We ran GGA-PBEsol on VNiSi [F$\bar{4}$3m, #216] (remark: doubtful) and found that its density of states within about 0.4 eV of the Fermi level is 1.001 states/eV per atom and its spin polarisation near the Fermi level is 62.49 %.
We ran GGA-PBEsol on zinc silicon nitride(11$\bar{2}$0) [P3m1, #156] (thickness t = 6.1 Å) and found that its electron affinity is 4.1 eV.
When Al2PAs [R3m] is calculated with AM05 (remark: doubtful: it includes the strain energy of another functional's geometry), the formation energy is -0.5 eV/atom.
We ran GGA-PBEsol on the (100) surface of LiFeP [P4/nmm] (7.3 Å film) (remark: doubtful) and found that its density of states within about 0.2 eV of the Fermi level is 0.779 states/eV per atom.
When Ga$_2$BAs$_3$(11$\bar{2}$0) [P3m1, #156] (thickness t = 7.7 Å) is calculated with GGA-PBE, the ionization potential is 5.0 eV.
We ran GGA-PBE on titanium(111) [Fm$\bar{3}$m, #225] (thickness t = 14.2 Å) and found that its work function is 4.5 eV. Experiment gives Ti (P63/mmc) a work function of 4.3 eV (approximate value).
When CuAl$_2$SiN$_4$(11$\bar{2}$0) [P$\bar{6}$m2, #187] (thickness t = 4.7 Å) is calculated with GGA-PBEsol, the work function is 4.9 eV.
We ran PBE+D3 on a film with its surfaces parallel to the (001) planes of silver(I) chloride (about 11 Å thick, with copper in place of the outermost silver) and found that its electron affinity is 4.9 eV.
We ran GGA-PBE on copper(001) (thickness t = 8.9 Å) and found that its work function is 4.3 eV. Experimentally, it has a work function of 4.6 eV (single crystal, (001) face).
When ordered Sc$_{0.5}$Ga$_{0.5}$N [Pmc2$_1$, #26] is calculated with GGA-PBEsol, the calculated smallest direct gap is 2.537 eV.
When ordered PbS$_{0.8}$Se$_{0.2}$ [C2/m, #12] is calculated with PET-OMat-S (machine-learned potential), the volume is 28 Å³/atom.
We ran HSE on Rb-site Cs (Cs_{Rb}) in Mo3RbTe3 [P63/m] (site fraction 1/4) and found that its calculated gap between filled and empty levels is 0.000 eV.
When K2NiF4-type barium orthostannate(001) (thickness t = 19.9 Å) is calculated with GGA-PBEsol, the surface energy is 0.5 J/m2.
When Sn substituting for Si (8-fold site) in Ca$_5$Si$_3$ [Fmmm, #69] (1/12 substitution) is calculated with GGA-PBE (remark: doubtful), the density of states within about 0.4 eV of the Fermi level is 0.401 states/eV per atom.
When Ta$_2$NbN$_3$ [Amm2, #38] is calculated with r²SCAN, the density of states within about 0.4 eV of the Fermi level is 0.065 states/eV per atom.
When ScInAlN$_3$ [P3m1, #156] is calculated with GGA-PBEsol, the static dielectric constant is 33.